Formula	Space group	Case	measured	Functional	Remark	Result
Ca2Nb2O7	Fd-3m	-1% biaxial strain in the (110) plane	-	WC	-	calculated smallest direct gap 1.574 eV
NaLuCo6O8	R-3	-	-	PBE+U	-	calculated gap between filled and empty bands at the mesh's k-points, which can be wider than the band gap (0 if under 0.1 eV) 1.04 eV
Li2TiWO6	P4/m	-	-	r²SCAN	doubtful	hole mass (harmonic mean over directions) 1.776 m_e
ZnFeO₂	P4/mmm	-	-	HSEsol	-	calculated band gap 0.0 eV
Hf₂W₂AlC₃	P3̄m1	(0001)-plane biaxial strain: -1.5%	-	r²SCAN	-	lattice constant a 3.154 Å; lattice constant c 24.06 Å; density 12.62 g/cm³; mean distance to the nearest neighbour 2.259 Å; shortest distance from C to its first shell of neighbours 2.090 Å; longest distance from C to its first shell of neighbours 2.317 Å
LaBiAl₂O₆	P4/mmm	-	-	WC	doubtful: it includes the strain energy of another functional's geometry	energy of formation -2.7 eV/atom
BaSrAl8	Cmmm	+1.6% uniaxial strain along [100]	-	GGA-PBEsol	-	energy relative to the unstrained cell 1.669 meV/atom; uniaxial stress, positive in tension 1.462 GPa
RbKS₃	Cmc2₁	uniaxial strain ε = -3% along [001]	-	LDA	-	energy relative to the unstrained cell 2.053 meV/atom; uniaxial stress, positive in tension -0.898 GPa
α-quartz SiO₂	P3₂21	-	SiO2 (amorphous): electron mass = 0.5 m_e (film, tunnelling effective mass, thermally grown thin oxide, Fowler-Nordheim tunnelling)	PBE+D3(BJ)	-	mean electron mass 0.49 m_e
ordered Cd₀.₅Zn₀.₅S	P3m1	uniaxial strain ε = +1% along [0001]	-	GGA-PBEsol	doubtful	mean electronic relative permittivity 6.212; long-wavelength refractive index (mean over directions) 2.492
SnSi₃C₂Ge₂	Pmm2	uniaxial strain ε = +1.5% along [010]	-	TPSS	-	density of states within about 0.2 eV of the Fermi level 0.211 states/eV per atom
Cu₂InGaO₄	P3̄m1	(0001)-plane biaxial strain: +1.2%	-	GGA-PBE	-	lowest optical phonon at the zone centre (negative if imaginary) 43.38 cm⁻¹